Calculated properties

Compound  Case  Method  Remark  Result
α-cristobalite SiO2(101) surface with a single-silanol density of 4.9 nm⁻²  reaction O-Ni(acac)* + H2 → O-NiH* + Hacac (co-reactant's ligand exchange; following O-H* + Ni(acac)2 → O-Ni(acac)* + Hacac; the grafted Ni is bonded to one O and one OH of the surface), 1.63 nm² cell  transition-state theory on ωB97M-V//r²SCAN+rVV10  r2SCAN+rVV10 missed its lab check on barriers; the products lie above the transition state  log₁₀ of the rate of crossing the barrier from the gas, per free site, in s⁻¹, at p = 1 Torr and T = 100 °C -16.6; log₁₀ of the rate of crossing the barrier from the gas, per free site, in s⁻¹, at p = 1 Torr and T = 200 °C -12.4; log₁₀ of the rate of crossing the barrier from the gas, per free site, in s⁻¹, at p = 1 Torr and T = 300 °C -9.6; log₁₀ of the rate of crossing the barrier from the gas, per free site, in s⁻¹, at p = 1 Torr and T = 400 °C -7.7
H-terminated Ge(110) (one H per surface Ge atom)  etch step (*Ge)(*GeH)2Ge• + CF4(g) → (*Ge)(*GeH)2GeF + CF3(g) (the dangling bond taking F from CF4), 1.36 nm² cell  transition-state theory on HSE06-D3(BJ)//r²SCAN+rVV10 with a ωB97M-V cluster correction  r2SCAN+rVV10 missed its lab check on barriers; semilocal DFT tends to lower or remove radicals' barriers  base-10 logarithm of the reaction rate in s⁻¹ per unoccupied site, starting from the gaseous reactant at 1 Torr and 25 °C -27.4; base-10 logarithm of the reaction rate in s⁻¹ per unoccupied site, starting from the gaseous reactant at 1 Torr and 250 °C -14.1; base-10 logarithm of the reaction rate in s⁻¹ per unoccupied site, starting from the gaseous reactant at 1 Torr and 600 °C -6.8; log10 k (k in s⁻¹, reaction from the adsorbed state, 25 °C) -19.0